First-principles data

According to r²SCAN on HSE06 geometries, Al on In's site next to Mg on In's site in bixbyite In2O3 (space group Ia-3) (charge 0, spin 1/2, on the In site with 6 O at a mean 2.18 Å and the In site with 6 O at a mean 2.19 Å, about C1 symmetry, nucleus: In with 6 O at 2.10 to 2.28 Å, 4.67 Å from the atom with the most spin) (remark: a lower, rearranged state exists; the isotropic part lacks core polarization) has an A$_{iso}$(¹¹⁵In) of -71.6 MHz and a ¹¹⁵In dipolar hyperfine coupling T (A∥ = A$_{iso}$ + 2T) of 3.64 MHz.
According to DD-PBE0 on HSE06 geometries, a Cd atom occupying an In lattice site next to a Cd atom occupying an In lattice site (Cd$_{\mathrm{In}}$–Cd$_{\mathrm{In}}$) in cubic InP (space group F-43m) (charge -1, spin 1/2, about C2v symmetry, nucleus: In with 4 P at 2.54 to 2.57 Å, 4.88 Å from the atom with the most spin, mean of 4 alike) (remark: probably depends on the cell's size; the isotropic part lacks core polarization) has an A$_{iso}$(¹¹⁵In) of -27.2 MHz and a ¹¹⁵In dipolar hyperfine coupling T (A∥ = A$_{iso}$ + 2T) of -0.65 MHz.